Calculated properties

Formula & Symmetry & Case & experiment & Functional & Remark & Result \\
\hline
Pt$_7$PdGe$_3$Si$_5$ & Pm, No. 6 & neutral Ge-site vacancy (next to 2 Ge, 2 Pd and 4 Pt), 32-atom host supercell & - & HSE06 & - & density of states within about 0.4 eV of the Fermi level 0.188 states/eV per atom \\
V$_2$Mo$_{13}$ (110) & P-1, No. 2 & 8.3 Å thick film & - & r2SCAN & - & mean distance to the nearest neighbour 2.550 Å; distance between the film's outermost nuclei 7.665 Å; shortest distance between two atoms 2.437 Å \\
W$_2$MoCo$_3$ & Pmm2, No. 25 & neutral antisite Mo on the W sublattice (next to 9 Co, 1 Mo and 2 W), 36-atom supercell, referenced to the pure elements & - & r2SCAN & - & formation energy -0.01 eV \\
Sc$_2$ZrCo$_3$ (110) & P4/mmm, No. 123 & 8.8 Å thick film & - & HSE06 & - & net magnetic moment 0.29 μB/atom \\
cubic perovskite rubidium calcium hydride & - & - & a = 4.547 Å (cubic perovskite, 298 K, XRD) & HSE06 & - & lattice constant a 4.529 Å; density 2.298 g/cm³; mean distance to the nearest neighbour 2.452 Å; mean distance from Rb to its 12 nearest neighbours 3.203 Å \\
Cd$_4$ZnS$_4$Te & Imm2, No. 44 & neutral S-site vacancy (site 4 of 4), 30-atom host supercell & - & LDA & - & calculated widest gap near the Fermi level 0.397 eV; calculated gap between filled and empty levels 0.397 eV \\
Nb2CrB2 & P4/mbm & - & - & r2SCAN & - & calculated band gap 0.00 eV \\
MgLu$_2$TiO$_6$ (11-20) & R-3, No. 148 & 5.4 Å thick film & - & HISS & - & calculated band gap 5.79 eV \\
cubic AuNi$_{4}$Tb & F$\bar{4}$3m & neutral Tb-site vacancy (VTb), supercell size: 24 atoms & - & HSE06 & - & density of states within about 0.4 eV of the Fermi level 0.461 states/eV per atom; spin polarisation near the Fermi level -65.46 %; net spin moment of the cell 26.88 μB; largest spin moment on one atom 5.920 μB \\
PuNTe & P4/nmm, No. 129 & neutral Pu-site vacancy, 24-atom host supercell & - & LDA & - & density of states within about 0.4 eV of the Fermi level 1.703 states/eV per atom; spin polarisation near the Fermi level 61.89 %; net spin moment of the cell 23.42 μB; largest spin moment on one atom 3.401 μB \\
Y3AuZn2Ga3 & P-62m & - & - & MACE-MPA-0 (machine-learned potential) & - & elastic constant C44 53.16 GPa; highest zone-centre vibration of the computed cell 176.3 cm⁻¹; Poisson's ratio (Hill average) 0.287; longitudinal speed of sound in a polycrystal 4.282 km/s; transverse speed of sound in a polycrystal 2.342 km/s; elastic Debye temperature 283.9 K \\
ZrAgAl (10-10) & P-62m, No. 189 & 5.9 Å thick film & - & HSE06 & doubtful: it includes the strain energy of another functional's geometry & surface energy 1.96 J/m2 \\